formula; symmetry; case; functional; remark; result
the reaction CH2NH2* → CH2NH* + H* on Al-terminated Al3Ta(110); -; -; optB88-vdW//rev-vdW-DF2; the same calculation in rev-vdW-DF2 missed its lab check; forward activation barrier from the adsorbed reactant 1.15 eV
near-interfacial V_O defect with one N atom added, a-HfO2 on a-InGa3Zn2O8; -; 5.8 Å into the amorphous HfO2 from interface 1; DFT-HSE06; "one site in one model; shallow levels aren't counted; includes a wider rearrangement of the stack"; "energetically favored charge state with the Fermi level at the top of the valence band of amorphous InGa3Zn2O8 4 e; q at EF = E_CBM of amorphous InGa3Zn2O8 -1 e"
CaPdCd; Pnma, #62; r2SCAN structure, axes b < a < c; r²SCAN + Boltzmann transport with a constant mean free path; not checked against measurements; "orbital contribution to the transverse MR ratio (3-axis avg., B·λ = 100 T·nm) 3.3 %; orbital contribution to the transverse MR ratio (3-axis avg., B·λ = 1000 T·nm) 62 %; orbital magnetoresistance with field parallel to current (average of three axes, B times mean free path = 100 T nm) 1.7 %; orbital magnetoresistance with field parallel to current (average of three axes, B times mean free path = 1000 T nm) 25 %"
amorphous form of Ga2O3; -; "O atom (bonded to 3 Ga; 3.60 Å from the defect) at interstitial H (charge -1; as a hydroxyl; nearest metals Ga at 2.0 Å, Ga at 2.5 Å, Ga at 2.5 Å, Ga at 3.1 Å and Ga at 3.7 Å)"; HSE06 on r²SCAN geometries; "such values missed their lab check; a learned potential made the glass; metals trap two of the electrons, and in HSE06 such forms are almost never as stable as charge +1"; nuclear quadrupole coupling constant C_Q of ¹⁷O 4.89 MHz
substitutional Ag on the Hf site in amorphous Hf41Si11N48; -; mean over sites; PBEsol on r²SCAN geometries; "not checked against measurements; a learned potential made the glass; some hops end in hardly any well; sites were chosen for an easy hop of the host's atom"; hopping barrier to a neighbouring vacant Hf site 0.30 eV
MoOCl4(ads) → MoOCl3(ads) + Cl(ads) on Si-terminated tetragonal MoSi2(112); -; -; r²SCAN+rVV10//rev-vdW-DF2; "the same calculation in rev-vdW-DF2 missed its lab check; the surface itself rearranges; the barrier may be too low, as DFT didn't follow the whole path; it probably has a faster way to split"; "forward activation barrier from the adsorbed reactant 0.17 eV; saddle-point energy with respect to the gaseous reactant -3.10 eV"
gaseous AlMe3(AsH3); -; name: (arsine)trimethylaluminium; r²SCAN-D4//ωB97X-D3(BJ); not checked against measurements; "vertical IP 8.74 eV; adiabatic ionisation energy 8.00 eV; adiabatic EA (anion relaxes to weakly associated fragments) 0.55 eV; negative-ion vertical detachment energy (ion made up of loosely held fragments) 2.66 eV"
amorphous In-Ga-Zn oxide (In:Ga:Zn = 2:3:1); -; "O atom (bonded to 1 In, 1 Ga and 1 Zn; 3.43 Å from the defect) at interstitial H (charge -1; as a hydroxyl; nearest metals Ga at 2.5 Å, Ga at 2.6 Å, Ga at 2.6 Å, In at 2.9 Å and In at 2.9 Å)"; LAK on r²SCAN geometries; "such values missed their lab check; a learned potential made the glass; it may ionize in a larger cell; metals trap two of the electrons, and in HSE06 such forms are almost never as stable as charge +1"; nuclear quadrupole coupling constant C_Q of ¹⁷O 4.71 MHz
adsorbate-free Mo(110); -; reaction BH3 → BH2* + H* (dissociative adsorption), 1.12 nm² cell; transition-state theory on RPBE//r²SCAN+rVV10; r2SCAN+rVV10 missed its lab check on barriers; "log10(k/s⁻¹) from the adsorbed state at 100 °C 9.6; log10(k/s⁻¹) from the adsorbed state at 200 °C 10.5; log10(k/s⁻¹) from the adsorbed state at 300 °C 11.1; log10(k/s⁻¹) from the adsorbed state at 400 °C 11.5"
TiI4 + HCOOH → Ti(HCOO)I3 + HI (gas-phase protonolysis); -; -; transition-state theory with Eckart tunneling on CCSD(T)//ωB97X-D3(BJ); "the same calculation in ωB97M-V missed its lab check on rates; its basis overbinds saddles with such heavy atoms, so the barrier is probably too low"; "log10 rate constant (cm3 molecule-1 s-1, 100 °C, high-P limit) -19.0; log10 rate constant (cm3 molecule-1 s-1, 200 °C, high-P limit) -17.9; log10 rate constant (cm3 molecule-1 s-1, 300 °C, high-P limit) -17.1; log10 rate constant (cm3 molecule-1 s-1, 400 °C, high-P limit) -16.5"
H interstitial defect in amorphous InGaZnO4, cooling rate = 270 K/ps; -; mean over sites, Fermi level at the conduction band minimum, against ½H2; HSE06 (relaxed in HSE06); "a learned potential made the glass; not checked against measurements"; "defect formation energy, q = +1 -0.66 eV; defect formation energy ΔEf(q = -1) with q = -1 limited to hydride geometries 0.86 eV"
hydroxylated monoclinic ZrO2 (-111) surface with a bridging OH density of 4.5 nm⁻²; -; HfCl4 adsorbed, 1.33 nm² cell, gas at 10 Pa; transition-state theory on r²SCAN+rVV10; "not checked against measurements; includes a rearrangement of the surface"; log10 θeq of the intact molecule at 250 °C, neglecting reactions 0.0
the gas-phase reaction WO2 → WO + O; -; -; r²SCAN-D4//PBE0-D3(BJ); "not checked against measurements; spin-orbit coupling is treated only roughly; a ground state's spin is unsure"; reaction enthalpy ΔrH at T = 298 K 706.6 kJ/mol
elementary step CH2C(C)C(C)CH2* → 2CH2CC* on the Ru(10-15) surface; -; -; rev-vdW-DF2; -; "breaking C–C bond length in the transition state 1.98 Å; imaginary frequency of the transition state (magnitude, rigid slab) 512 cm-1; transition-state net Bader charge of the adsorbate -1.38 e; ZPE correction to the forward barrier -0.07 eV"
otherwise H-passivated Si(001)-(2×1) surface; -; "band of the rock of BH2 bonded to Ge and Si (mixed with the twist of BH2 bonded to Ge and Si; one mode per cell) at the reacting site after the step B2H6(g) → BH3* + BH3(g) (at the two atoms of one dimer (bare Si and bare Ge)), 2.4 nm² cell"; DFT-PBEsol; "not checked against measurements; the product may have lower forms"; IR intensity per cell from the dynamic dipole normal to the surface 0.0 km/mol
Mn substituting for Al at the (101)[010] symmetric tilt grain boundary in θ-CuAl2; -; one solute atom per 0.92 nm²; RPBE; "not checked against measurements; a lower structure of the clean boundary exists"; ΔE_seg for the lowest-energy segregation site, bulk CuAl2 substitutional reference (negative = attractive) -0.12 eV